ScTeI, S_{Te} in a sheet, sublattice concentration 1/12 | HISS (remark: doubtful) | ionization potential: 6.04 eV
Fe2PtNi (I-4m2), (100) surface, 3.7 Å film | HSE06 | density of states within about 0.2 eV of the Fermi level: 0.325 states/eV per atom | spin polarisation near the Fermi level: -38.61 % | largest spin moment on one atom: 3.374 μB
Co2Ir3W (C2/m, monoclinic), (110) facet, 7.6 Å thick film | HSE06 | work function: 4.71 eV
AgTi2 (I4/mmm, tetragonal) | HSEsol | density of states within about 0.2 eV of the Fermi level: 0.379 states/eV per atom | mean Fermi velocity: 5.369 10⁵ m/s